Computed values

compound & symmetry & case & method & remark & result \\
\hline
ordered Sn$_{0.25}$Ge$_{0.75}$ & #44 & - & DFT-HSE06 & - & density of states within about 0.2 eV of the Fermi level 0.015 states/eV per atom \\
Cs2Sb & Pnma & (100) surface, 16.0 Å film & HISS & doubtful: it includes the strain energy of another functional's geometry & surface energy 0.16 J/m² \\
NiAs-type ScTe & #194 & tungsten substituting for scandium (W$_\text{Sc}$), x_W = 5.56% & DFT-HSE06 & - & density of states within about 0.4 eV of the Fermi level 0.545 states/eV per atom \\
Zn$_2$BeSTe$_2$ & #186 & (10-10) face, 10.4 Å thick layer & r²SCAN+rVV10+SOC & doubtful: it includes the strain energy of another functional's geometry & surface energy 0.36 J/m² \\